First-principles data

Cs$_2$SeF$_2$Cl$_4$ (I4/mmm, tetragonal), +1.5% uniaxial strain along [110] / DFT-PBEsol / atomic volume 28.4 Å³/atom
HfSSe (P6$_3$mc, hexagonal) / HSE06+D3(BJ) / atomic volume 22.7 Å³/atom
B$_4$PAsSb$_2$ (Pmm2, orthorhombic), at 4 GPa / DFT-HSE06 / atomic volume 14.7 Å³/atom
Al$_4$BAs$_3$Sb$_2$ (R3m, rhombohedral), at 0.5 GPa / PET-OMat-S (machine-learned potential) / atomic volume 24.1 Å³/atom